Simulation summary

Formula	Case	Theory	Remark	Result
Hf adatom on a free-standing 1H-WSe₂ monolayer containing a single top-layer Se vacancy	where it lands from below	r2SCAN+rVV10	this method missed its lab check	vertical displacement from the sheet midplane, upward positive -3.41 Å
lone lithium atom on a free-standing one-layer 1T-TiS₂ membrane with one missing S atom in the top face	where it lands from below	r2SCAN+rVV10	this method missed its lab check	vertical displacement from the sheet midplane, upward positive -2.67 Å
individual Cu atom on a free-standing 1H-MoS₂ membrane with a defect cut from its upper face by removing one Mo and three S atoms bonded to it	where it lands from above	r2SCAN+rVV10	this method missed its lab check	vertical displacement from the sheet midplane, upward positive -0.21 Å
one Li atom on free-standing monolayer 1H-MoS₂ with one S vacancy in the top face, under 2% biaxial tensile strain	where it lands from below	r2SCAN+rVV10	this method missed its lab check	vertical displacement from the sheet midplane, upward positive -2.99 Å
one Cr atom on free-standing monolayer 1H-MoTe2 with O in place of one Te of the upper face	at the transition state for passing through	r2SCAN+rVV10	-	vertical displacement from the sheet midplane, upward positive -2.08 Å; q_Bader(Cr) 0.68 e; Hirshfeld spin population of Cr, N↑ − N↓ 3.51 Bohr magnetons; N↑ − N↓ 4 Bohr magnetons; minimum Cr–Mo distance 2.45 Å; minimum Cr–Te distance 2.46 Å
one Sn atom on free-standing monolayer 1H-WSe2 with two neighbouring Se vacancies in the upper face	at the transition state for passing through	r2SCAN+rVV10	-	vertical displacement from the sheet midplane, upward positive -1.68 Å; q_Bader(Sn) 0.76 e; Hirshfeld spin population of Sn, N↑ − N↓ 0.00 Bohr magnetons; N↑ − N↓ 0 Bohr magnetons; minimum Sn–Se distance 2.40 Å; minimum Sn–W distance 2.59 Å
one Rh atom on free-standing monolayer 1T-PtS2 with one S vacancy in the upper face	where it lands from above	r2SCAN+rVV10	this method missed its lab check	vertical displacement from the sheet midplane, upward positive 1.42 Å
lone indium atom on a free-standing one-layer 1T-HfS₂ membrane with one missing S atom in the top face	at the transition state for passing through	r2SCAN+rVV10	-	vertical displacement from the sheet midplane, upward positive -1.37 Å; q_Bader(In) 0.39 e; minimum In–S distance 2.41 Å; minimum In–Hf distance 2.72 Å; E_def of the sheet 4.01 eV
one Cu atom on free-standing monolayer 1H-WS2 with one S vacancy in the upper face	where it lands from below	r2SCAN+rVV10	this method missed its lab check	vertical displacement from the sheet midplane, upward positive -2.71 Å
single In atom on free-standing monolayer 1H-WSe₂ with one Se of the top layer substituted by O	where it lands from above	r2SCAN+rVV10	this method missed its lab check	vertical displacement from the sheet midplane, upward positive 3.30 Å
individual Ti atom on a free-standing 1H-WSe₂ membrane with a defect cut from its upper face by removing one W and three Se atoms bonded to it	at the transition state for passing through	r2SCAN+rVV10	-	vertical displacement from the sheet midplane, upward positive -0.20 Å; q_Bader(Ti) 1.39 e; Hirshfeld spin population of Ti, N↑ − N↓ 0.37 Bohr magnetons; N↑ − N↓ 2 Bohr magnetons; minimum Ti–Se distance 2.44 Å; minimum Ti–W distance 3.08 Å
lone niobium atom on a free-standing one-layer 1T-ZrS₂ membrane with one missing S atom in the top face	at the transition state for passing through	r2SCAN+rVV10	-	vertical displacement from the sheet midplane, upward positive -1.48 Å; q_Bader(Nb) 1.04 e; Hirshfeld spin population of Nb, N↑ − N↓ 0.40 Bohr magnetons; N↑ − N↓ 1 Bohr magnetons; minimum Nb–S distance 2.36 Å; minimum Nb–Zr distance 2.77 Å
lone gold atom on a free-standing one-layer 1T-TiS₂ membrane with one missing S atom in the top face	where it lands from below	r2SCAN+rVV10	this method missed its lab check	vertical displacement from the sheet midplane, upward positive -2.82 Å
Co adatom on a free-standing 1H-WSe₂ monolayer containing a single top-layer Se vacancy	where it lands from above	r2SCAN+rVV10	this method missed its lab check	vertical displacement from the sheet midplane, upward positive 1.68 Å
individual Nb atom on a free-standing 1H-MoS₂ membrane with a defect cut from its upper face by removing one Mo and three S atoms bonded to it	where it lands from below	r2SCAN+rVV10	this method missed its lab check	vertical displacement from the sheet midplane, upward positive -1.47 Å
Mo adatom on a free-standing GaS monolayer containing a single top-layer S vacancy	at the transition state for passing through	r2SCAN+rVV10	-	vertical displacement from the sheet midplane, upward positive -3.58 Å; q_Bader(Mo) 0.95 e; Hirshfeld spin population of Mo, N↑ − N↓ 3.60 Bohr magnetons; N↑ − N↓ 4 Bohr magnetons; minimum Mo–S distance 2.33 Å; minimum Mo–Ga distance 2.89 Å